{"compound": "BiTiNbO6", "space_group": "Pna21", "method": "r2SCAN+rVV10", "orientation-averaged dn/dp [10⁻³ per GPa]": 4.30, "maximum stress-optic coefficient [per TPa]": 11.06, "maximum acousto-optic figure of merit M2 for longitudinal waves [10⁻¹⁵ s³/kg]": 4.71, "maximum Brillouin figure of merit n⁷p²/(ρv) [10⁻⁹ m² s/kg]": 813}
{"compound": "CdGa4Sb4S", "space_group": "Cm", "method": "r2SCAN+rVV10", "orientation-averaged dn/dp [10⁻³ per GPa]": -40.61, "maximum stress-optic coefficient [per TPa]": 31.4, "maximum acousto-optic figure of merit M2 for longitudinal waves [10⁻¹⁵ s³/kg]": 140.93, "maximum Brillouin figure of merit n⁷p²/(ρv) [10⁻⁹ m² s/kg]": 4462.8}
{"compound": "orthorhombic lanthanum gallate", "space_group": "Pnma", "method": "DFT (r2SCAN)", "orientation-averaged dn/dp [10⁻³ per GPa]": -0.55, "maximum stress-optic coefficient [per TPa]": 3.78, "maximum acousto-optic figure of merit M2 for longitudinal waves [10⁻¹⁵ s³/kg]": 0.61, "maximum Brillouin figure of merit n⁷p²/(ρv) [10⁻⁹ m² s/kg]": 7.9}
{"compound": "MgZn2Se3", "space_group": "Cmc21", "method": "r2SCAN+rVV10", "orientation-averaged dn/dp [10⁻³ per GPa]": -0.74, "maximum stress-optic coefficient [per TPa]": 15.1, "maximum acousto-optic figure of merit M2 for longitudinal waves [10⁻¹⁵ s³/kg]": 1.81, "maximum Brillouin figure of merit n⁷p²/(ρv) [10⁻⁹ m² s/kg]": 19.7}
{"compound": "Ho2S3", "space_group": "R-3c", "method": "r2SCAN+rVV10", "orientation-averaged dn/dp [10⁻³ per GPa]": 8.02, "maximum stress-optic coefficient [per TPa]": 13.39, "maximum acousto-optic figure of merit M2 for longitudinal waves [10⁻¹⁵ s³/kg]": 6.24, "maximum Brillouin figure of merit n⁷p²/(ρv) [10⁻⁹ m² s/kg]": 292.7}
{"compound": "CuAlBr4 (copper(I) tetrabromoaluminate)", "space_group": "P-42c", "method": "r2SCAN+rVV10", "orientation-averaged dn/dp [10⁻³ per GPa]": 42.94, "maximum stress-optic coefficient [per TPa]": 31.66, "maximum acousto-optic figure of merit M2 for longitudinal waves [10⁻¹⁵ s³/kg]": 44.85, "maximum Brillouin figure of merit n⁷p²/(ρv) [10⁻⁹ m² s/kg]": 517}
{"compound": "ZnInAsTe", "space_group": "I212121", "method": "r2SCAN+rVV10", "orientation-averaged dn/dp [10⁻³ per GPa]": -22.49, "maximum stress-optic coefficient [per TPa]": 23.02, "maximum acousto-optic figure of merit M2 for longitudinal waves [10⁻¹⁵ s³/kg]": 41.70, "maximum Brillouin figure of merit n⁷p²/(ρv) [10⁻⁹ m² s/kg]": 796.5}
{"compound": "Ga2GeO5", "space_group": "P-1", "method": "r2SCAN+rVV10", "orientation-averaged dn/dp [10⁻³ per GPa]": -1.45, "maximum stress-optic coefficient [per TPa]": 4.03, "maximum acousto-optic figure of merit M2 for longitudinal waves [10⁻¹⁵ s³/kg]": 1.00, "maximum Brillouin figure of merit n⁷p²/(ρv) [10⁻⁹ m² s/kg]": 6.5}